First-principles data

[r2SCAN with spin–orbit coupling] GaAlSb2 (space group P-4m2), holes (remark: The undoped crystal's own electrons and holes change the coefficient by 10 μV/K or more up to 10¹⁸ per cm³ at 600 K and up to 10¹⁹ at 900 K, and the second set's often at heavier doping and lower temperature too. Those values hang on the gap, and on giving electrons and holes the same relaxation time. r2SCAN usually makes a gap too narrow. HSE06 gives these bands a gap of 0.86 eV): highest power factor over relaxation time (with a coefficient of at least 100 microvolt per K, 600 K) = 16 ×10¹⁰ W/(m K² s), highest power factor over relaxation time (with a coefficient of at least 100 microvolt per K, 900 K) = 36 ×10¹⁰ W/(m K² s)